Computed values

MoRu₂Zn (space group No. 225), pressurized to 10 GPa | r2SCAN meta-GGA | density of states within about 0.2 eV of the Fermi level 0.199 states/eV per atom | mean Fermi velocity 5.136 10⁵ m/s